Simulation summary

r2SCAN meta-GGA predicts that aluminum substituting for vanadium in B2 VRu in Pm-3m, cubic (site fraction 1/16) (remark: doubtful) has a density of states within about 0.4 eV of the Fermi level of 1.339 states/eV per atom.